Simulation summary

LAK on r²SCAN geometries gives an O atom (bonded to 3 Ga; 3.03 Å from the defect) at an O vacancy holding one H (charge +1; as H on metal; the missing O was bonded to 1 In and 2 Ga; nearest metals Ga at 1.9 Å, Ga at 2.1 Å, In at 2.2 Å, Ga at 3.6 Å and Ga at 3.6 Å) in amorphous ternary oxide containing indium and gallium in a mole ratio of 1 to 5 (remark: such values missed their lab check; a learned potential made the glass; the sign means little, as η is near 1) a ¹⁷O C_Q of -4.28 MHz. HSE06 on HSE06+D3(BJ) geometries predicts that a Hf atom (bonded to 5 O at 1.97 to 2.25 Å and 1 F at 2.07 Å; bonded to the added F; 2.2 Å into the amorphous HfO2 from the interface) at an O vacancy with added F (charge +1; 1.0 Å into the amorphous HfO2 from the interface) in a stack of single-layer MoS<sub>2</sub> with an amorphous HfO<sub>2</sub> overlayer (remark: one small model of the interface) has a ground-state Hf partial charge from intrinsic atomic orbitals of 1.62 e.